First-principles data

Formula; System; Method; ECN of Ce; Mean bond length around Ce [Å]; ECN of O; Mean bond length around O [Å]
tetragonal Hf₀.₅Zr₀.₅O₂:Ge,Ce (P42/nmc, 3.12% Ge and 3.12% Ce relative to all cations); fully relaxed, single Hf₁₅Zr₁₅GeCeO₆₄ SQS; r2SCAN+rVV10; 7.7; 2.297; 3.2; 2.126